Q: What does HISS give for neutral Hg on the Te site (HgTe) in tetragonal Hg₂CdSeTe₂ in #119 (supercell of 30 atoms)?
A: The computed largest gap near E_F is 0.923 eV and the computed E_gap (HOMO-LUMO) is 0.923 eV.

Task: estimate the GGA-PBEsol result for L12 PtFe₃.
Answer: DOS near E_F (about ±0.4 eV) 1.244 states/eV per atom, spin polarisation near the Fermi level -26.07 % and largest single-site spin moment (m_max) 2.621 μ_B
When it is measured, the ordered moment is 2.7 μB (Cu3Au type, for Fe, 4.2 K, atomically ordered).

Q: What does WC give for the (100) surface of tetragonal SrCuRhSb₂ (strontium copper rhodium antimonide) in #129 (slab thickness = 4.5 Å)?
A: The E_vac − E_F is 3.35 eV.

Q: What does r²SCAN give for neutral Ta on the Mo site (TaMo) (site 2 of 5) in tetragonal intermetallic TaWMo₁₄ in #123 (supercell of 32 atoms)?
A: The average outward breathing displacement of the defect's nearest neighbours is 0.023 angstrom and the maximum atomic displacement in the host lattice is 0.023 angstrom.

Task: estimate the r²SCAN result for monoclinic Rb₂Cs₂AsI in #8.
Answer: Cs₄AsI–Rb₄AsI mixing energy (R3̄m endmembers as reference) 6.911 meV atom⁻¹

Task: estimate the N12 result for Nb-site Pb (PbNb) in monoclinic NbTe₄ (niobium telluride) in #15 (on 1 of 6 sublattice sites) (remark: doubtful: it includes the strain energy of another functional's geometry).
Answer: substitutional energy 2.42 eV

Task: estimate the r2SCAN+rVV10 result for monoclinic CoSr₃C₃P₂N in #6.
Answer: electron effective mass 2.28 m_0

Q: What does HSE give for K-site Cs (CsK) in monoclinic KCNSe in #14 (on 1 of 8 sublattice sites)?
A: The substitutional energy is -0.07 eV.

Task: estimate the GGA-PBEsol result for tetragonal CuSrSF(100) surface in #129 (slab thickness = 5.8 Å).
Answer: surface formation energy 0.72 J/m^2

Task: estimate the GGA-PBEsol result for tetragonal intermetallic ScRhIn₅ in #123.
Answer: DOS near E_F (about ±0.4 eV) 0.353 states/eV per atom

Q: What does HSE give for Ge-site Sn (SnGe) (next to 6 Ni and 3 Pd) in trigonal PdNiGe (palladium nickel germanide) in #157 (on 1 of 9 sublattice sites)?
A: The substitutional energy is 0.89 eV.

Q: What does rev-vdW-DF2 give for a (10-10) film of Cs2CaCdI6 (about 7 Å thick)?
A: The EA is 2.89 eV.

Task: estimate the HSE result for Sn-site Bi (BiSn) (site 1 of 3) in orthorhombic intermetallic Ba₂MgAg₃Sn₄ in #21 (on 1 of 12 sublattice sites).
Answer: DOS near E_F (about ±0.4 eV) 0.364 states/eV per atom

Task: estimate the LAK result for monoclinic SnPb₅Se₄S₂ in #10 (remark: doubtful: it includes the strain energy of another functional's geometry).
Answer: Pb₅SnS₆–Pb₅SnSe₆ mixing energy (P2/m endmembers as reference) 11.10 meV atom⁻¹

Task: estimate the BEEF-vdW result for MgLa2MoO6 in C2/m.
Answer: DOS near E_F (about ±0.4 eV) 0.307 states/eV per atom, spin polarisation near the Fermi level 98.71 % and largest single-site spin moment (m_max) 1.520 μ_B

Task: estimate the r²SCAN result for the (112̄0) surface of trigonal Hg₂ZnTe₃ (mercury zinc telluride) in #156 (slab thickness = 9.0 Å).
Answer: surface formation energy 0.15 J/m^2